Calculated properties

The etch step (*O)2SiF2 + HF(g) + NH3(g) → (*O)SiF3 + *OH + NH3(g) (HF breaking the Si-O back bond, with NH3 as the proton's relay; once the site has reacted with 2 HF) on adsorbate-free α-quartz SiO2(0001) terminated by siloxane bridges (simulation cell of 1.44 nm²) was studied in HSE06-D3(BJ)//r2SCAN+rVV10 with a CCSD(T) cluster correction (remark: not checked against measurements), where its co-adsorption energy of both molecules before reaction (negative if bound) equals -0.92 eV, its reaction energy (from the separated reactants to the separated products) equals -0.25 eV and its reaction energy (from the separated reactants to the adsorbed products, before desorption) equals -0.94 eV. Within HSE06-D3(BJ)//r2SCAN+rVV10 with a CCSD(T) cluster correction, the etch step (*N)2(*NH)SiH + HF(g) + HF(g) → (*N)2SiHF···*NH2 + HF(g) (HF adding across the Si-N back bond (to *NH), with a second HF as the proton's relay) on β-Si3N4(0001) with 6.0 Si-H and 6.0 NH per nm² (simulation cell of 1.50 nm²) (remark: not checked against measurements) is found to have a co-adsorption energy of both molecules before reaction (negative if bound) of -0.80 eV, a reaction energy (from the separated reactants to the separated products) of 0.11 eV, a reaction energy (from the separated reactants to the adsorbed products, before desorption) of -0.31 eV and a desorption energy of the gaseous product of 0.43 eV.